DFT-r2SCAN predicts that a neutral Li-on-Ta antisite in LiTaCoAl (F-43m) (32-atom cell, from the pure elements) has a defect formation energy of 2.0 eV.